| Crystal | Case | Functional | Remark | Result |
|---|---|---|---|---|
| SiH3(ads) on Ru(0001) with an initial acetylacetonate coverage of 1.9 per nm² | 1.59 nm² cell, acac: acetylacetonate | rev-vdW-DF2 | a bond is so stretched that an adsorbate may be little more than its pieces | net Bader charge on the adsorbate 0.15 e; work function change on adsorption -0.13 eV; highest harmonic wavenumber of the adsorbate 2085 cm-1 |
| B adatom on Mo(110) precovered with 23.2 B atoms per nm² | A = 1.12 nm² | rev-vdW-DF2 | - | net Bader charge on the adsorbate 0.04 e; work function change on adsorption -0.29 eV; highest harmonic wavenumber of the adsorbate 665 cm-1 |
| NMe3 adsorbed on amorphous SiO2 with 2.1 OSiMe3 and 2.1 OH per nm² | coverage 0.69 per nm², intact | r2SCAN+rVV10 | one small patch, and a learned potential made the glass; the surface is metastable, as it has a lower form | net Bader charge on the adsorbate 0.01 e; vacuum level shift on adsorption 0.08 eV |